compound, space group, system, method, remark, result, observed
MnTe, Cmcm, -, rVV10, -, electronic density of states near the Fermi level (within about 0.4 eV) 0.668 states/eV per atom; maximum site-projected spin moment 3.667 μ_B, "MnTe (NiAs type, P63/mmc): ordered moment 5 μB (for Mn)"
In3Li5O4, C2/m, -, DFT-PBE, -, electronic density of states near the Fermi level (within about 0.4 eV) 0.185 states/eV per atom, -
NbZr3O8 (niobium zirconium oxide), "I4/mmm, #139", under 4.5 GPa pressure, DFT-r2SCAN, -, electronic density of states near the Fermi level (within about 0.4 eV) 0.335 states/eV per atom, -
Pt3PdSi2 (platinum palladium silicide), "Amm2, #38", under biaxial strain of +2% in the (010) plane, DFT-r2SCAN, -, electronic density of states near the Fermi level (within about 0.4 eV) 0.183 states/eV per atom; total energy per atom referenced to zero strain 4.407 meV/atom; average in-plane stress (tensile positive) 2.065 GPa, -
GeSiCSn, "P3m1, #156", -, MS2, -, electronic density of states near the Fermi level (within about 0.4 eV) 0.281 states/eV per atom, -
NaNiO2 (sodium nickel oxide), "Cmcm, #63", (010)-layered antiferromagnetic order, DFT-PBEsol, "doubtful: the average over energy may be far from the value at the Fermi level itself, and can even change the other way", electronic density of states near the Fermi level (within about 0.4 eV) 0.387 states/eV per atom, -
Ta-Cr compound TaCr2, "P6_3/mmc, #194", -, DFT-PBE, -, electronic density of states near the Fermi level (within about 0.4 eV) 0.949 states/eV per atom, -
Nb-Mn-Ir-Ni compound NbMnIrNi, "Pmm2, #25", "uniaxial [100] strain of +1%, laterally clamped", DFT-PBEsol, -, electronic density of states near the Fermi level (within about 0.4 eV) 0.954 states/eV per atom; maximum site-projected spin moment 2.749 μ_B; total energy per atom referenced to zero strain 1.231 meV/atom; axial stress under uniaxial loading (tensile positive) 3.324 GPa, -
Ta4Nb3C7 (tantalum niobium carbide), "R-3m, #166", -, DFT-PBE, -, electronic density of states near the Fermi level (within about 0.4 eV) 0.332 states/eV per atom, -
spinel Ni2CoS4, -, under biaxial strain of -2.4% in the (001) plane, DFT-r2SCAN, -, electronic density of states near the Fermi level (within about 0.4 eV) 0.468 states/eV per atom; total energy per atom referenced to zero strain 14.61 meV/atom; average in-plane stress (tensile positive) -6.918 GPa, -
CaSnCdO3 (calcium tin cadmium oxide), "P4mm, #99", lattice fixed to that of CaSnZnO3, DFT (LDA), -, electronic density of states near the Fermi level (within about 0.4 eV) 0.093 states/eV per atom, -
L12 MnZn3, Pm-3m, spins ferromagnetic, RPBE, -, electronic density of states near the Fermi level (within about 0.4 eV) 0.555 states/eV per atom; spin polarization around the Fermi energy -30.79 %; maximum site-projected spin moment 2.926 μ_B, "MnZn3 (α): ordered moment 2.5 μB (for Mn, neutron diffraction)"
SnMo3Te8, Pmm2, -, optB86b-vdW, -, electronic density of states near the Fermi level (within about 0.4 eV) 0.451 states/eV per atom, -
Nb7TaC4N4, "C2, #5", under biaxial strain of +1.6% in the (001) plane, DFT-PBEsol, -, electronic density of states near the Fermi level (within about 0.4 eV) 0.533 states/eV per atom; total energy per atom referenced to zero strain 9.224 meV/atom; average in-plane stress (tensile positive) 8.368 GPa, -
FePtNi2, Pmm2, +1.5% uniaxial strain along [100], LAK, -, electronic density of states near the Fermi level (within about 0.4 eV) 0.528 states/eV per atom; spin polarization around the Fermi energy -52.92 %; maximum site-projected spin moment 3.435 μ_B, -
δ-molybdenum mononitride, "P6_3mc, #186", "+2% (0001) biaxial strain, out-of-plane dimension fixed", DFT-PBE, -, electronic density of states near the Fermi level (within about 0.4 eV) 0.396 states/eV per atom, -
Ba2YCu3O8 (barium yttrium copper oxide), "P4/mmm, #123", "+1.5% (100) biaxial strain, out-of-plane dimension fixed", AM05, -, electronic density of states near the Fermi level (within about 0.4 eV) 0.599 states/eV per atom, -
InNa3O2 (indium sodium oxide), "Pmmm, #47", -, DFT (LDA), -, electronic density of states near the Fermi level (within about 0.4 eV) 0.241 states/eV per atom, -
Ti4Pt3RuSi8, Pm, -, BLYP, -, electronic density of states near the Fermi level (within about 0.4 eV) 0.617 states/eV per atom, -
ZrNb7N8 (zirconium niobium nitride), "Cmmm, #65", -, WC, -, electronic density of states near the Fermi level (within about 0.4 eV) 0.447 states/eV per atom, -
Sr3ZrTiRuO9, P3m1, "-2.4% uniaxial strain along [0001], other dimensions held", DFT-r2SCAN, -, electronic density of states near the Fermi level (within about 0.4 eV) 0.155 states/eV per atom; spin polarization around the Fermi energy -98.92 %; maximum site-projected spin moment 1.102 μ_B, -
Sr-Pb-Sn compound SrPbSn, "P6_3/mmc, #194", lattice fixed to that of SrGaSn, DFT-PBEsol, -, electronic density of states near the Fermi level (within about 0.4 eV) 0.291 states/eV per atom, -
Fe-Co-Cu compound Fe3Co2Cu7, "P-4m2, #115", under 16 GPa pressure, DFT-r2SCAN, -, electronic density of states near the Fermi level (within about 0.4 eV) 0.689 states/eV per atom; spin polarization around the Fermi energy -63.28 %; maximum site-projected spin moment 2.866 μ_B, -
Nb3Te4 (niobium telluride), "P6_3/m, #176", uniaxial strain ∥ [1-100]: -1%, DFT-PBE, -, electronic density of states near the Fermi level (within about 0.4 eV) 0.450 states/eV per atom; total energy per atom referenced to zero strain 0.550 meV/atom; axial stress under uniaxial loading (tensile positive) -0.670 GPa, -
Ge3Ga2Te6, R3m, +2% biaxial strain in the (0001) plane, rev-vdW-DF2, -, electronic density of states near the Fermi level (within about 0.4 eV) 0.345 states/eV per atom; total energy per atom referenced to zero strain 5.424 meV/atom; average in-plane stress (tensile positive) 1.565 GPa, -
Zr3Mo2AlN6, P3m1, -3% uniaxial strain along [0001], r2SCAN+SOC, -, electronic density of states near the Fermi level (within about 0.4 eV) 0.363 states/eV per atom, -
NiCu8Sb3 (nickel copper antimonide), "I-4m2, #119", uniaxial strain ∥ [001]: +0.5%, DFT-PBE, -, electronic density of states near the Fermi level (within about 0.4 eV) 0.367 states/eV per atom, -
Ga3Fe3N4Cl4, "Imm2, #44", -, DFT-PBEsol, -, electronic density of states near the Fermi level (within about 0.4 eV) 0.482 states/eV per atom; spin polarization around the Fermi energy -20.76 %; maximum site-projected spin moment 3.340 μ_B, -
ordered NiGe0.125Si0.875, "Pm, #6", uniaxial strain ∥ [100]: +3%, DFT-PBEsol, -, electronic density of states near the Fermi level (within about 0.4 eV) 0.290 states/eV per atom; axial stress under uniaxial loading (tensile positive) 2.660 GPa, -
AlB2As3, "P3m1, #156", -, DFT (LDA), -, electronic density of states near the Fermi level (within about 0.4 eV) 0.229 states/eV per atom, -
Pb3CGe2, "Cm, #8", -, DFT-PBE, -, electronic density of states near the Fermi level (within about 0.4 eV) 0.233 states/eV per atom, -
Mo3ReS8 (molybdenum rhenium sulfide), "Pmm2, #25", uniaxial strain ∥ [010]: +1.5%, optB88-vdW, -, electronic density of states near the Fermi level (within about 0.4 eV) 0.240 states/eV per atom, -